First-principles data

Formula & Space group & Case & Method & Density of states within about 0.2 eV of the Fermi level [states/eV per atom] \\
\hline
Mo-Rh-Al compound MoRh2Al & P4/mmm, #123 & (110) facet, 6.0 Å thick layer & PBEsol & 0.928 \\
Cu-Al compound Cu5Al & P-62m, #189 & - & r2SCAN+D4 & 0.268 \\